First-principles data

At the DFT-r2SCAN level, Sc at the Σ7 (21-30) symmetric tilt boundary about [0001] in hcp Ru (1.64 at/nm² of solute) (remark: this method missed its lab check) shows a minimum segregation energy over all sites, relative to the most stable bulk Ru site (negative if bound) of -2.06 eV.